Calculated properties

Compound & Space group & Case & Functional & me* [m₀] \\
\hline
Ca₃GeO₅ & P4̄3m & -1.5% biaxial strain in the (001) plane & vdW-DF2 & 0.43 \\